DFT results

formula & space group & functional & theoretical bandgap energy [eV] \\
\hline
Ca₂Ga₂S₅ & P-3m1 & BEEF-vdW & 0.66 \\
BaBe₂PAs & I4mm & MN12-SX & 0.46 \\